Relaxed structures from a DFT study of a Si vacancy near the interface of SiO2 on Si0.5Ge0.5(001) strained to Si

They can include metastable forms and reference structures, such as a clean host or a free molecule. Learned potentials proposed many of the starting structures, and made any amorphous part.

A periodic cell (Ge44H6O69Si88, charge -3, net moment 1 μB), relaxed in HSE06:
207
Lattice="10.8886 0 0 0 10.8886 0 0.5626 0.159 30.5215" pbc="T T T"
O 2.89 8.146 0.156
O 8.392 2.661 0.284
Si 1.723 7.074 0.64
Si 4.436 4.155 0.675
Si 3.96 9.302 0.678
Si 1.354 1.223 0.75
Si 7.302 1.536 0.814
Si 7.542 7.345 0.813
Si 9.18 9.102 0.792
Si 9.459 3.772 0.891
Si 2.839 5.395 1.915
Ge 0.174 8.222 2.019
Ge 5.65 8.216 1.99
Ge 5.741 2.793 2.1
Si 8.34 5.489 2.052
Si 2.826 10.849 2.053
Ge 0.127 2.613 2.21
Si 8.3 10.809 2.155
Ge 4.234 1.373 3.408
Si 1.562 4.073 3.428
Ge 4.232 6.762 3.37
Si 7.045 4.159 3.529
Ge 9.737 6.789 3.486
Si 1.528 9.534 3.502
Si 6.904 9.546 3.533
Ge 9.639 1.248 3.603
Si 2.909 2.76 4.834
Si 2.92 8.17 4.829
Si 8.345 2.752 4.899
Ge 0.214 5.388 4.898
Ge 5.593 5.445 4.899
Si 8.325 8.191 4.853
Ge 5.551 10.889 4.929
Ge 0.163 10.79 4.981
Ge 1.58 1.365 6.268
Ge 6.99 1.384 6.304
Si 4.215 4.082 6.281
Si 9.692 4.054 6.289
Ge 1.58 6.825 6.286
Ge 7.015 6.822 6.308
Si 4.228 9.482 6.32
Si 9.634 9.474 6.337
Ge 0.19 2.74 7.7
Ge 5.606 2.774 7.705
Si 2.917 5.442 7.691
Si 8.393 5.422 7.673
Ge 10.964 8.081 7.738
Si 2.847 10.815 7.678
Si 8.293 10.838 7.713
Ge 5.745 8.287 7.795
Ge 4.204 1.33 9.042
Ge 9.661 1.337 9.091
Si 1.555 4.112 9.077
Si 7.009 4.131 9.077
Ge 4.275 6.835 9.101
Si 1.456 9.514 9.072
Ge 9.354 6.971 9.238
Si 7.287 9.446 9.33
Ge 10.949 5.443 10.394
Ge 5.625 10.839 10.445
Si 2.896 2.748 10.463
Si 8.304 2.755 10.475
Ge 5.738 5.529 10.548
Si 2.846 8.214 10.451
Ge 10.884 10.714 10.553
Si 9.12 9.221 11.482
Ge 7.342 7.09 11.677
Ge 1.524 1.309 11.797
Si 4.244 4.129 11.826
Ge 1.473 6.802 11.822
Ge 6.897 1.414 11.892
Si 9.656 4.087 11.872
Si 4.184 9.563 11.853
Ge 10.78 8.19 13.04
Ge 5.645 8.193 13.114
Si 8.212 10.735 13.091
Ge 11.062 2.711 13.215
Si 2.884 5.432 13.207
Si 8.29 5.452 13.221
Si 2.835 10.871 13.29
Ge 5.523 2.821 13.354
Ge 9.585 1.208 14.425
Si 1.373 9.417 14.457
Si 1.579 4.072 14.596
Ge 4.26 6.874 14.559
Si 6.868 9.548 14.626
Si 7.014 4.159 14.687
Ge 9.628 6.784 14.688
Ge 4.14 1.389 14.788
Si 10.906 10.701 15.81
Si 8.342 2.629 15.882
Si 2.749 8.162 15.89
Ge 11.108 5.387 16.025
Si 8.23 8.228 16.018
Ge 5.794 5.709 16.065
Si 2.995 2.998 16.171
Ge 5.585 10.88 16.155
O 1.045 0.818 16.605
Si 10.043 3.595 17.15
Si 4.213 4.604 17.303
Si 1.813 6.564 17.329
Si 3.93 9.579 17.313
Si 9.395 9.737 17.299
Si 7.302 1.158 17.369
Si 0.768 2.006 17.659
O 2.257 2.654 17.661
Ge 6.915 7.183 17.729
O 3.056 5.636 17.88
O 8.395 10.923 17.888
H 3.036 10.505 18.064
H 9.612 3.981 18.51
O 4.999 3.972 18.6
O 9.974 8.951 18.641
O 6.819 2.019 18.69
O 1.094 7.187 18.669
Si 5.307 8.538 18.843
O 11.205 1.291 19.052
Si 6.311 3.407 19.331
O 7.526 4.485 19.431
Si 10.624 7.664 19.373
O 9.583 6.413 19.459
Si 7.992 6.044 19.613
O 5.896 9.835 19.715
O 4.754 7.528 20.044
Si 10.912 1.262 20.616
O 5.831 3.101 20.842
O 11.046 8.146 20.873
O 9.326 1.194 21.004
O 0.649 2.602 21.243
O 7.755 6.334 21.229
Si 5.63 10.398 21.198
O 0.687 10.79 21.217
O 4.643 0.782 21.294
O 3.252 2.959 21.531
Si 4.582 7.673 21.638
Si 4.721 2.342 21.709
Si 10.927 9.436 21.821
O 7.034 10.882 21.822
O 1.6 4.962 21.939
O 3.063 7.263 22.019
Si 8.588 0.241 22.089
Si 1.786 3.342 22.094
O 4.934 9.204 22.059
O 9.349 9.704 22.096
O 5.548 6.699 22.49
Si 7.045 6.124 22.662
Si 2.342 6.079 22.838
O 7 4.566 23.135
O 5.229 2.534 23.242
O 0.775 9.161 23.229
O 8.733 0.916 23.546
O 1.553 2.834 23.609
O 3.477 5.256 23.645
O 1.342 6.708 23.933
O 7.756 6.952 23.869
Si 6.219 3.501 24.077
H 2.004 3.263 24.34
Si 0.68 8.094 24.427
O 10.043 7.791 24.782
O 7.227 2.559 24.916
Si 8.113 1.209 24.995
O 5.351 4.338 25.158
Si 3.945 5.117 25.171
Si 8.611 7.232 25.211
O 7.212 10.821 25.465
O 1.413 8.677 25.723
O 2.771 4.223 25.849
O 4.099 6.571 25.835
O 9.359 1.476 25.988
O 8.784 5.84 26.032
O 7.96 8.374 26.168
O 5.454 8.843 26.246
H 2.869 10.617 26.405
Si 6.9 9.568 26.456
O 0.806 2.681 26.691
Si 4.568 7.662 26.937
Si 2.161 9.445 26.932
Si 10.189 2.238 27.143
Si 2.076 3.567 27.155
O 9.4 3.622 27.473
Si 9.024 5.205 27.507
O 3.25 8.384 27.537
O 3.183 2.633 27.858
O 5.354 4.159 27.931
O 5.433 6.836 28.034
O 1.077 9.937 28.022
O 6.937 10.181 27.954
O 1.656 4.766 28.13
O 10.244 6.032 28.201
O 10.354 1.162 28.342
O 5.422 1.458 28.288
O 7.646 5.381 28.32
Si 4.629 2.839 28.556
Si 6.066 5.457 28.622
Si 6.19 0.237 29.05
Si 0.617 5.53 29.107
Si 11.047 10.764 29.078
O 9.957 9.758 29.723
O 1.447 6.709 29.821
H 7.814 7.271 29.899
O 5.127 10.214 29.854
O 7.278 0.926 30.004
O 4.475 3.166 30.123
O 10.905 4.469 30.141
O 5.806 5.387 30.214
O 1.038 0.371 30.316
H 2.549 2.293 30.321

A periodic cell (Ge44H6O69Si88, charge -2), relaxed in HSE06:
207
Lattice="10.8886 0 0 0 10.8886 0 0.5626 0.159 30.5215" pbc="T T T"
O 2.868 8.19 0.166
O 8.368 2.709 0.286
Si 1.702 7.115 0.637
Si 1.332 1.269 0.748
Si 4.416 4.193 0.676
Si 3.937 9.349 0.673
Si 7.282 1.58 0.809
Si 7.522 7.403 0.817
Si 9.163 9.163 0.81
Si 9.439 3.816 0.886
Si 2.816 5.439 1.919
Si 2.807 0.014 2.05
Si 8.321 5.541 2.045
Ge 0.153 8.266 2.019
Ge 5.626 8.269 1.991
Ge 5.725 2.838 2.101
Ge 0.098 2.654 2.212
Si 8.284 10.878 2.176
Ge 4.212 1.424 3.401
Si 1.532 4.117 3.428
Ge 4.205 6.816 3.37
Si 7.022 4.217 3.523
Ge 9.715 6.835 3.484
Si 1.492 9.596 3.493
Si 6.885 9.596 3.529
Ge 9.604 1.339 3.639
Si 2.883 2.806 4.826
Si 2.876 8.226 4.813
Si 8.306 8.239 4.846
Ge 5.536 0.055 4.912
Si 8.321 2.866 4.943
Ge 0.176 5.432 4.899
Ge 5.563 5.488 4.893
Ge 0.131 10.854 4.981
Ge 1.536 1.44 6.264
Ge 6.964 1.449 6.283
Si 4.187 4.128 6.275
Ge 1.557 6.856 6.273
Ge 6.983 6.878 6.295
Si 9.601 9.529 6.332
Si 4.168 9.562 6.278
Si 9.659 4.182 6.372
Si 8.282 0.043 7.687
Ge 5.59 2.831 7.69
Ge 11.025 2.783 7.718
Si 2.866 5.458 7.689
Ge 0.149 8.223 7.709
Ge 5.588 8.264 7.707
Si 2.825 10.9 7.657
Si 8.335 5.572 7.782
Ge 4.138 1.438 9.02
Ge 9.696 1.318 9.129
Si 1.51 4.147 9.093
Si 7.009 4.136 9.096
Ge 4.203 6.838 9.108
Si 1.49 9.614 9.094
Si 6.957 9.622 9.121
Ge 9.622 7.037 9.287
Ge 5.482 10.941 10.432
Si 8.315 2.737 10.472
Si 2.821 2.761 10.469
Ge 5.641 5.465 10.505
Ge 11.011 5.463 10.517
Si 2.811 8.229 10.467
Ge 10.774 10.559 10.622
Si 8.405 8.689 10.766
Ge 1.485 1.234 11.759
Si 4.223 4.068 11.842
Ge 7.087 6.914 11.841
Ge 6.98 1.286 11.854
Si 9.655 4.058 11.887
Ge 1.471 6.877 11.939
Si 4.156 9.565 11.857
Si 8.3 10.354 12.812
Ge 10.741 8.392 13.077
Ge 11.054 2.631 13.205
Si 2.884 5.388 13.247
Ge 5.544 8.183 13.191
Ge 5.576 2.735 13.323
Si 8.364 5.446 13.271
Si 2.822 10.849 13.305
Ge 9.607 0.953 14.242
Si 1.479 9.32 14.522
Si 1.579 3.997 14.604
Ge 4.274 6.766 14.629
Si 6.95 9.465 14.58
Si 7.058 4.084 14.659
Ge 9.73 6.812 14.697
Ge 4.17 1.345 14.777
Si 8.406 2.466 15.714
Si 10.952 10.606 15.786
Ge 11.13 5.331 16.033
Si 2.822 8.086 15.965
Si 8.254 8.154 16.03
Ge 5.849 5.611 16.098
Ge 5.653 10.828 16.092
Si 3.011 2.936 16.177
O 1.005 0.823 16.545
Si 10.026 3.509 17.054
Si 7.361 1.111 17.308
Si 4.238 4.523 17.328
Si 4.016 9.55 17.308
Si 9.429 9.675 17.287
Si 1.841 6.488 17.368
Si 0.755 1.968 17.649
O 2.258 2.591 17.653
Ge 6.94 7.13 17.751
O 3.086 5.557 17.903
O 8.44 10.879 17.855
H 3.113 10.524 17.986
H 9.409 3.872 18.344
O 6.893 2.012 18.6
O 5.021 3.9 18.624
O 10.003 8.886 18.626
O 1.12 7.117 18.697
Si 5.35 8.521 18.87
O 11.196 1.24 19.031
Si 6.358 3.348 19.325
Si 10.646 7.611 19.387
O 7.546 4.45 19.455
O 9.611 6.355 19.468
Si 8.02 6.003 19.634
O 5.95 9.805 19.745
O 4.752 7.517 20.046
Si 10.934 1.233 20.606
O 5.903 2.983 20.825
O 11.051 8.116 20.881
O 9.352 1.186 21.014
O 0.704 2.573 21.198
O 7.773 6.325 21.238
Si 5.657 10.369 21.228
O 0.704 10.757 21.203
O 4.643 0.734 21.319
O 3.302 2.959 21.488
Si 4.585 7.649 21.644
Si 4.749 2.301 21.704
Si 10.936 9.414 21.822
O 7.051 10.884 21.846
O 1.622 4.937 21.931
O 3.063 7.251 22.022
Si 8.61 0.235 22.102
Si 1.831 3.317 22.063
O 4.967 9.167 22.079
O 9.36 9.693 22.093
O 5.546 6.655 22.476
Si 7.05 6.109 22.666
Si 2.343 6.062 22.838
O 7.015 4.551 23.13
O 5.237 2.529 23.237
O 0.778 9.143 23.233
O 8.763 0.907 23.559
O 1.611 2.785 23.572
O 3.48 5.251 23.652
O 1.333 6.688 23.928
O 7.736 6.951 23.877
Si 6.226 3.494 24.075
H 2.046 3.221 24.308
Si 0.671 8.073 24.427
O 10.032 7.774 24.778
O 7.236 2.557 24.913
Si 8.125 1.212 24.998
O 5.361 4.338 25.155
Si 3.956 5.12 25.174
Si 8.596 7.236 25.215
O 7.217 10.829 25.468
O 1.393 8.653 25.733
O 4.109 6.576 25.838
O 2.784 4.23 25.86
O 9.358 1.486 26.006
O 8.756 5.847 26.047
O 7.955 8.384 26.174
O 5.448 8.862 26.247
H 2.833 10.619 26.388
Si 6.896 9.581 26.457
O 0.798 2.712 26.692
Si 4.564 7.678 26.933
Si 2.141 9.444 26.926
Si 10.186 2.261 27.149
Si 2.069 3.592 27.159
O 9.392 3.64 27.493
Si 9.006 5.22 27.519
O 3.243 8.397 27.536
O 3.161 2.657 27.887
O 5.333 4.191 27.945
O 5.43 6.867 28.042
O 1.063 9.94 28.027
O 6.924 10.203 27.957
O 1.645 4.799 28.128
O 10.224 6.058 28.211
O 5.415 1.493 28.297
O 7.636 5.395 28.349
O 10.364 1.193 28.356
Si 4.613 2.868 28.566
Si 6.053 5.487 28.629
Si 6.181 0.265 29.046
Si 0.605 5.561 29.102
Si 11.05 10.788 29.077
O 9.949 9.805 29.746
O 1.43 6.744 29.826
H 7.798 7.329 29.904
O 5.113 10.25 29.857
O 7.266 0.947 30.015
O 4.466 3.191 30.139
O 10.905 4.505 30.152
O 5.784 5.427 30.225
O 1.055 0.391 30.314
H 2.509 2.37 30.338

A periodic cell (Ge88H12O138Si177), relaxed in HSE06:
415
Lattice="10.8886 10.8886 0 -10.8886 10.8886 0 0.5626 0.159 30.5215" pbc="T T T"
O 2.851 8.165 0.148
O -8.017 8.151 0.152
O -2.525 2.682 0.275
O -2.512 13.544 0.27
Si 1.687 7.083 0.594
Si -6.943 9.308 0.637
Si 3.93 9.317 0.634
Si -6.494 15.038 0.632
Si 4.412 15.049 0.635
Si 1.704 17.962 0.597
Si -9.566 12.105 0.701
Si 1.324 12.101 0.718
Si -1.745 19.991 0.74
Si -3.381 7.343 0.813
Si -1.745 9.108 0.781
Si -3.601 12.412 0.772
Si 7.283 12.43 0.772
Si -1.439 14.656 0.847
Si -3.383 18.226 0.766
Si -1.454 3.794 0.856
Si 2.801 5.402 1.871
Ge 5.619 8.218 1.933
Si 2.821 16.291 1.887
Si -2.577 5.49 2.049
Ge -5.27 8.223 1.977
Ge 0.135 8.219 1.992
Si -8.069 10.867 2.004
Si 2.806 10.859 2.027
Ge -5.182 13.659 2.037
Si -2.575 16.371 1.998
Ge 0.136 19.111 1.956
Si 8.291 10.82 2.112
Ge 5.713 13.679 2.055
Ge 0.122 2.64 2.155
Si -2.605 10.822 2.154
Ge 0.112 13.505 2.179
Ge -6.686 6.766 3.345
Ge 4.193 6.772 3.299
Si 1.541 4.079 3.394
Si -9.387 9.539 3.412
Ge -6.676 12.269 3.373
Ge 4.206 12.28 3.364
Si 1.546 14.957 3.384
Ge -1.175 17.674 3.417
Si -3.882 4.145 3.496
Ge -1.169 6.785 3.473
Si 1.491 9.54 3.454
Si 6.882 9.548 3.459
Si -4.012 9.553 3.512
Ge 9.63 12.171 3.541
Si -3.877 15.025 3.451
Ge -1.262 12.165 3.591
Si -8.031 8.178 4.771
Si -2.587 8.191 4.825
Si 2.879 8.165 4.766
Ge 5.537 10.895 4.846
Si -8.006 13.649 4.804
Si 2.881 13.65 4.808
Ge -5.353 16.298 4.784
Ge 0.18 16.274 4.827
Si -2.587 19.076 4.771
Si -2.565 2.753 4.868
Ge 0.191 5.376 4.88
Ge -5.364 10.903 4.899
Si -2.581 13.668 4.876
Ge 5.554 16.316 4.859
Ge 0.171 21.714 4.879
Ge 0.152 10.808 4.95
Ge -3.916 6.812 6.25
Ge 1.589 6.798 6.247
Si -6.753 9.515 6.243
Si 4.17 9.523 6.207
Ge -9.341 12.256 6.231
Ge 6.955 12.257 6.244
Si -6.692 14.977 6.233
Ge -3.943 17.68 6.153
Ge 1.545 17.681 6.222
Si -1.249 20.396 6.197
Si -1.219 4.045 6.279
Si -1.277 9.49 6.291
Ge -3.929 12.292 6.277
Ge 1.554 12.27 6.254
Si -1.22 14.988 6.254
Si 4.181 14.968 6.257
Si -2.579 5.392 7.639
Ge -5.327 8.209 7.646
Ge 0.151 8.162 7.649
Ge 5.606 8.201 7.591
Si 2.863 10.842 7.641
Si 8.316 10.828 7.604
Si -2.601 16.345 7.596
Ge 0.092 19.056 7.613
Ge 0.159 2.705 7.695
Si 2.908 5.415 7.68
Si -8.075 10.847 7.664
Si -2.596 10.87 7.667
Ge 0.14 13.648 7.668
Ge 5.586 13.642 7.656
Ge -5.311 13.688 7.68
Si 2.854 16.312 7.663
Ge -1.235 6.761 9.044
Si 7.219 9.279 8.974
Si 1.524 9.517 9.046
Ge 4.247 12.186 9.031
Ge -6.714 12.254 9.023
Ge -1.583 17.989 9.02
Si 1.453 20.382 9.047
Si 1.562 4.062 9.059
Ge 4.261 6.831 9.074
Si -3.944 9.543 9.057
Ge 9.614 12.182 9.08
Ge -1.259 12.256 9.082
Si -3.881 15.028 9.054
Si 1.468 15.036 9.061
Si 6.986 14.96 9.061
Ge 4.187 17.701 9.079
Si -2.594 8.165 10.399
Ge 5.722 10.726 10.398
Si 2.874 13.636 10.434
Ge -0.031 16.451 10.409
Ge 0.161 5.374 10.454
Si 2.872 8.207 10.457
Ge 0.149 10.845 10.464
Ge -5.336 10.897 10.451
Si -7.996 13.629 10.469
Si 8.296 13.612 10.479
Si -2.593 13.671 10.481
Ge 5.604 16.297 10.464
Ge -5.075 16.5 10.503
Si 2.815 19.093 10.463
Ge -0.06 21.518 10.51
Ge 1.557 6.773 11.847
Si -1.286 9.487 11.801
Si -6.739 9.575 11.84
Si 4.218 9.561 11.836
Ge -9.404 12.152 11.826
Ge 1.572 12.242 11.847
Si -6.575 15.042 11.838
Si -1.229 4.054 11.864
Ge -3.886 6.802 11.865
Si 9.278 9.141 11.889
Ge 6.926 12.23 11.877
Ge -3.975 12.301 11.879
Si -1.249 15.014 11.872
Si 4.21 14.953 11.851
Ge 1.487 17.671 11.856
Ge -3.523 18.028 11.914
Ge 0.169 2.696 13.235
Si 2.945 5.409 13.244
Ge 0.074 8.12 13.195
Ge -5.322 8.242 13.178
Ge 5.625 8.257 13.216
Si 8.193 10.744 13.22
Si -2.656 10.808 13.164
Ge 0.179 13.643 13.219
Si 2.893 16.291 13.24
Si -2.542 5.403 13.273
Si -8.042 10.875 13.315
Si 2.9 10.888 13.3
Ge 5.547 13.654 13.347
Si -2.518 16.348 13.332
Ge 0.031 18.984 13.269
Ge -5.327 13.706 13.372
Si 1.483 9.448 14.526
Ge 9.62 12.099 14.492
Ge -1.267 12.157 14.476
Si 1.605 4.047 14.606
Ge 4.296 6.839 14.62
Si -3.979 9.536 14.637
Si 1.584 14.954 14.642
Ge 4.251 17.736 14.607
Si 1.453 20.333 14.564
Ge -1.249 6.779 14.738
Si 6.868 9.558 14.745
Si 7.018 15.011 14.706
Si -3.87 15.059 14.738
Ge -6.733 12.291 14.804
Ge 4.168 12.282 14.832
Ge -1.221 17.64 14.856
Si 0.064 10.728 15.829
Si 2.818 8.169 15.949
Si 8.364 13.516 15.931
Si -2.507 13.556 15.937
Si 0.053 21.6 15.881
Ge 0.254 5.367 16.032
Si 2.794 19.043 15.971
Ge -5.068 5.702 16.088
Ge 5.827 5.716 16.139
Si -2.642 8.231 16.058
Si 8.244 8.231 16.111
Ge -5.273 10.882 16.144
Ge 0.27 16.233 16.134
Si 3.008 2.994 16.208
Ge 5.585 10.9 16.241
Si 3.007 13.884 16.213
O 1.08 0.876 16.596
O 1.093 11.752 16.582
Si -0.817 3.605 17.188
Si -6.905 9.601 17.343
Si -1.456 9.754 17.32
Si -0.81 14.464 17.254
Si 4.243 15.486 17.343
Si 4.228 4.597 17.351
Si 1.83 6.567 17.351
Si 3.951 9.59 17.393
Si 9.432 9.744 17.375
Si -3.574 12.061 17.38
Si 7.321 12.055 17.431
Si 1.848 17.451 17.411
Si 0.794 2.014 17.712
O 2.283 2.67 17.697
Si 0.811 12.87 17.72
O 2.293 13.54 17.702
Ge -3.95 7.175 17.762
Ge 6.936 7.183 17.808
O 3.063 5.632 17.888
O -2.468 10.942 17.86
O 8.422 10.933 17.913
O 3.103 16.528 17.919
H -7.816 10.561 18.023
H 3.011 10.51 18.087
H -1.266 4.033 18.523
O -0.891 8.962 18.641
O 5.044 14.841 18.602
O -5.879 14.854 18.63
H -1.251 14.852 18.605
O 1.099 7.207 18.655
O -4.075 12.909 18.68
O 6.855 12.911 18.737
O 1.116 18.083 18.719
O -0.882 19.836 18.689
Si 5.325 8.55 18.918
Si -5.551 8.554 18.883
O 0.316 1.25 19.053
O 0.357 12.089 19.06
O -3.33 4.488 19.425
Si -0.244 7.683 19.403
Si -4.564 14.288 19.369
Si 6.343 14.299 19.382
O -3.344 15.364 19.419
Si -0.244 18.549 19.446
O -1.286 6.432 19.459
O -1.288 17.297 19.477
Si -2.862 6.037 19.651
O -4.948 9.844 19.721
O 5.924 9.85 19.744
Si -2.868 16.909 19.668
O -6.13 7.534 20.038
O 4.761 7.531 20.078
Si 0.042 1.254 20.639
Si 0.062 12.135 20.642
O 0.188 8.169 20.882
O -5.027 13.975 20.868
O 5.849 14.013 20.876
O 0.167 19.03 20.932
O -1.527 12.073 21.002
O 9.345 12.088 21.015
O 0.687 2.611 21.194
O -3.12 6.331 21.24
Si -5.226 10.402 21.22
Si 5.643 10.42 21.237
O -10.183 10.783 21.233
O 0.686 13.512 21.173
O 0.732 10.795 21.27
O -6.222 11.666 21.29
O 4.657 11.693 21.289
O -3.13 17.201 21.254
O -7.612 13.849 21.52
O 3.269 13.876 21.524
Si -6.305 7.671 21.645
Si 4.582 7.686 21.683
Si -6.155 13.221 21.734
Si 4.726 13.247 21.737
O -3.821 10.887 21.821
O 7.048 10.903 21.841
O 1.621 4.966 21.922
Si 0.072 9.442 21.869
O 1.603 15.872 21.92
Si 0.05 20.336 21.875
O 3.064 7.273 22.039
O 3.062 18.166 22.008
Si 1.807 3.347 22.08
O -5.923 9.195 22.055
O 4.937 9.221 22.076
O -1.509 9.71 22.116
O 9.358 9.718 22.116
Si -2.27 11.136 22.107
Si 8.602 11.147 22.117
Si 1.794 14.253 22.073
O -5.342 6.673 22.463
O 5.56 6.713 22.512
Si -3.847 6.114 22.676
Si -3.844 17.007 22.699
Si 2.352 6.071 22.848
Si 2.342 16.981 22.836
O -3.881 4.559 23.144
O -3.9 15.45 23.156
O 0.8 9.137 23.265
O -5.653 13.407 23.262
O 5.23 13.425 23.265
O 0.78 20.07 23.279
O 1.552 2.822 23.582
O 3.495 5.244 23.636
O -2.136 11.829 23.55
O 8.746 11.832 23.563
O 1.529 13.725 23.571
O 3.48 16.156 23.634
O -3.154 6.966 23.866
O 1.349 17.609 23.934
O -3.119 17.844 23.88
O 1.353 6.681 23.951
Si -4.671 14.38 24.105
Si 6.222 14.394 24.101
H 1.986 3.244 24.327
H 1.976 14.133 24.317
Si 0.68 8.058 24.455
Si 0.685 18.98 24.461
O -0.85 7.748 24.772
O -0.838 18.665 24.812
O -3.657 13.445 24.939
O 7.223 13.451 24.944
Si -2.776 12.092 24.999
Si 8.104 12.097 25.01
Si 3.938 5.109 25.171
Si -2.289 7.221 25.207
O -5.547 15.214 25.18
O 5.35 15.247 25.164
Si 3.933 16.006 25.163
Si -2.274 18.117 25.23
O -3.683 10.807 25.432
O 7.2 10.811 25.449
O 2.749 4.223 25.834
O 4.084 6.563 25.838
O 1.383 8.632 25.77
O 2.76 15.09 25.816
O 1.412 19.55 25.766
O 4.062 17.452 25.853
O -2.151 5.819 26.019
O -1.545 12.333 26.016
O 9.337 12.338 26.025
O -2.127 16.716 26.043
O -2.921 8.369 26.167
O 7.958 8.369 26.181
O -5.435 8.827 26.212
O 5.447 8.834 26.23
Si -3.994 9.556 26.422
Si 6.889 9.56 26.437
H -8.025 10.631 26.4
H 2.832 10.606 26.4
O 0.784 2.68 26.677
O 0.792 13.552 26.675
Si -6.325 7.664 26.927
Si 4.562 7.658 26.928
Si 2.15 9.428 26.945
Si -8.714 9.457 26.943
Si -0.712 2.236 27.148
Si 2.058 3.559 27.132
Si -0.707 13.113 27.146
Si 2.059 14.445 27.12
O -1.502 3.618 27.489
Si -1.886 5.197 27.49
O -1.491 14.498 27.491
Si -1.885 16.076 27.509
O -7.617 8.41 27.558
O 3.257 8.386 27.553
O -7.726 13.505 27.832
O 3.162 13.523 27.847
O -3.964 10.175 27.924
O 6.916 10.178 27.941
O -5.56 15.045 27.933
O 5.339 15.057 27.931
O -5.453 6.848 28.031
O 5.43 6.838 28.032
O 1.649 4.747 28.134
O 1.083 9.919 28.062
O 1.638 15.652 28.091
O 1.107 20.843 28.057
O -0.658 6.04 28.161
O -0.676 16.916 28.217
O -3.245 5.381 28.34
O -5.476 12.351 28.295
O 5.41 12.362 28.276
O -3.256 16.244 28.34
O -0.527 12.052 28.364
O 10.366 12.07 28.371
Si -6.29 13.723 28.533
Si 4.606 13.737 28.532
Si -4.838 16.342 28.607
Si 6.06 16.355 28.605
Si -4.703 11.115 29.012
Si 6.171 11.132 29.013
Si 0.598 5.541 29.062
Si 0.139 10.748 29.079
Si 11.03 10.759 29.072
Si 0.609 16.408 29.07
O -0.967 9.746 29.724
O 9.921 9.739 29.682
O 1.42 6.729 29.786
O -5.759 10.203 29.835
O 5.101 10.235 29.836
O 1.443 17.586 29.795
H -3.108 7.253 29.906
H -3.113 18.146 29.858
O -3.606 11.777 29.988
O 7.258 11.808 29.988
O -0.013 4.518 30.134
O -6.478 14.051 30.108
O 4.434 14.058 30.11
O 0.041 15.349 30.136
H 2.478 2.244 30.211
O 5.779 5.384 30.209
O 5.79 16.284 30.208
H 2.502 13.156 30.265
O -9.939 11.21 30.392
O 0.977 11.216 30.372
